At the HSE level, aluminum incorporated on the scandium sublattice (Al(Sc)) (site 1 of 2) in Sc2YN3 (Pmmn) (1 in every 8 substituted) shows a calculated widest DOS gap near the Fermi level EF of 1.085 eV and a calculated energy gap between occupied and unoccupied states of 1.085 eV.
At the M11 level, K3TaSeTe3 (R3m) shows a calculated widest DOS gap near the Fermi level EF of 6.503 eV and a calculated energy gap between occupied and unoccupied states of 6.503 eV.